splitting of Ru(C₂H₄)F₄* into co-products RuF₄* and C₂H₄* on the (0001) face of ruthenium by harmonic transition-state theory on RPBE//rev-vdW-DF2 => log10(kf/s⁻¹) at 200 °C 3.8, log10(kf/s⁻¹) at 300 °C 5.3, log10(kf/s⁻¹) at 400 °C 6.4, log10 of the reverse rate constant in s⁻¹ at 300 °C, per site at unit coverages 5.7
the reaction OH* → H* + O* on Rh(111) precovered with 11.9 O per nm², 1.01 nm² cell by harmonic transition-state theory on r²SCAN+rVV10//rev-vdW-DF2 (remark: the same calculation in rev-vdW-DF2 missed its lab check on clean surfaces' barriers; the slab's lower magnetic state isn't used) => log10(kf/s⁻¹) at 200 °C -1.0, log10(kf/s⁻¹) at 300 °C 1.4, log10(kf/s⁻¹) at 400 °C 3.2, log10 of the reverse rate constant in s⁻¹ at 300 °C, per site at unit coverages 4.8